Crystal & Symmetry & System & Theory & N(E) within ~0.4 eV of E$_{F}$ [states/eV per atom] \\
\hline
CdAs$_{4}$ & P2$_{1}$/c & Se on the As site (Se$_\text{As}$) (4-fold site), 1 in 24 & r2SCAN meta-GGA & 0.162 \\
LaNiGe$_{3}$ & I4mm & Sb on the Ge site (Sb$_\text{Ge}$) (5-fold site), 1 in 15 & DFT (PBEsol) & 0.308 \\
α-TiAu & - & - & rev-vdW-DF2 & 0.614 \\
Nb2Pt9Au & P4/mmm & neutral Nb vacancy, 24-atom cell & TM & 0.766 \\